Simulation summary

As1 Ca1 Mg1 P1 Sr1 (space group Cmc2_1, No. 36), temp. 600 K; r2SCAN+rVV10; lattice contribution to the thermal conductivity parallel to a 2.3 W m-1 K-1; κ_L along b 1.4 W m-1 K-1; κ_L along c 1.5 W m-1 K-1